At the r2SCAN meta-GGA level, a Ga atom (bonded to 4 O; 3.14 Å from the defect) at interstitial H (charge -1; as H on metal; nearest metals Ga at 1.6 Å, Ga at 2.5 Å, Zn at 2.6 Å, Ga at 2.9 Å and Ga at 3.1 Å) in amorphous GaZnO_x (Ga/Zn = 2/1) (remark: not checked against measurements; a learned potential made the glass; usually not the lowest form at this charge; without the cell's charged background, about 0.2 eV higher per unit of positive charge; with the core hole its sign may differ) shows an initial-state Ga 1s binding-energy shift (relative to its element's mean in the defect-free film) of -0.22 eV and an initial-state Ga 1s binding-energy shift (relative to the same atom without the defect) of -0.19 eV.

At the r2SCAN meta-GGA level, a Ga atom (neighbours O at 1.82, 1.85, 1.96 and 1.97 Å; nearest metal Ga at 3.14 Å; 3.32 Å from the defect) at an O vacancy (charge +2; the missing O was bonded to 3 Ga; nearest metals Ga at 1.6 Å, Ga at 2.5 Å, Ga at 2.7 Å, Ga at 3.2 Å and Ga at 3.3 Å) in a-Ga₂O₃ (remark: not checked against measurements; a learned potential made the glass; without the cell's charged background, about 0.2 eV higher per unit of positive charge; with the core hole its sign may differ) shows an initial-state Ga 1s binding-energy shift (relative to its element's mean in the defect-free film) of 0.61 eV and an initial-state Ga 1s binding-energy shift (relative to the same atom without the defect) of 0.70 eV.